Calculated properties

Calculations on Ti substituted for Si at the Σ3 (112)[1-10] STGB in cubic fluorite-type CoSi2 (1 solute atom per 1.04 nm²) with r2SCAN (remark: not checked against measurements; the fracture surfaces are metastable) yield a Rice-Wang change in the work of separation per solute atom (negative if embrittling) (solute at its most stable site on either fracture surface) of -0.44 eV, a change in the work of separation per area (solute at its most stable site on either fracture surface) of -0.07 J/m² and a free-surface segregation energy from a substitutional site in bulk CoSi2 (negative if bound) (solute at its most stable site on either fracture surface) of -1.14 eV.
With harmonic transition-state theory on optB88-vdW//rev-vdW-DF2, we obtain for Ir(hfac)(CO)2* → Ir(CF3C(O)CC(CF3)O)(CO)2* + H* on Ir(211) + 7.7 CO/nm² (1.82 nm² cell, hfac: hexafluoroacetylacetonate) (remark: the same calculation in rev-vdW-DF2 missed its lab check on clean surfaces' barriers; it may split as it lands; may be too fast, as any rise to the separated fragments isn't counted) a log10 of the forward rate constant in s⁻¹ (200 °C) of -2.7, a log10 of the forward rate constant in s⁻¹ (300 °C) of 0.1 and a log10 of the forward rate constant in s⁻¹ (400 °C) of 2.1.
Calculations on an O atom (of a hydroxyl; neighbours Ga at 1.88 Å (which has 4 O), Zn at 2.17 Å (4 O); H at 0.972 Å; 0.97 Å from the defect) at interstitial H (charge +1; as a hydroxyl; nearest metals Ga at 2.4 Å, Zn at 2.7 Å, Zn at 2.9 Å, Zn at 2.9 Å and Ga at 3.1 Å) in amorphous InGaZnO4 of low density (5.24 g/cm³) with LAK with a full core hole on r2SCAN geometries (remark: such values missed their lab check; a learned potential made the glass) yield a shift of the onset of the O K-edge absorption (relative to the same atom without the defect) of 1.58 eV and a shift of the centroid of the O K-edge absorption (relative to the same atom without the defect) of 0.49 eV.
Calculations on the Si(GeH3)(OH)2-GeH3 + HO2⁻ reaction in aqueous solution (Si–Ge bond oxidation, SiGe cluster model) (non-concerted oxidation, 1 mol dm⁻³ etchant, no further explicit water molecules) with B3LYP-D4/C-PCM (remark: this method missed its lab check; with so few waters the barrier may be far off; ωB97M-V's barriers for Ge and SiGe are far above those from measured etch rates) yield a Gibbs energy rise at 25 °C (between the two points that set ωB97M-V's barrier) of 41.0 kJ/mol.